2H-molybdenum disulphide, F_S by DD-RSH-CAM (remark: a charge may not be stable; this method missed its lab check) -> acceptor level (0/-) below Ec 0.02 eV
vacant O site in amorphous InGaZnO4 (270 K/ps quench), model 8 (168 atoms/cell) by r²SCAN (remark: a learned potential made the glass; not checked against measurements; the RPA puts such levels lower in energy; corrected for the glass's own relaxation) -> +2/0 transition level depth below the conduction band edge, from the global-minimum site of each charge state -0.10 eV